Calculations on Sc2YAlN4 (#8) with GGA-PBE yield a ⟨d⟩ from the Y site to its 6 NNs of 2.365 Å.
Calculations on ScYSi2O7 (C2) with GGA-PBEsol yield a ⟨d⟩ from the Y site to its 6 NNs of 2.266 Å.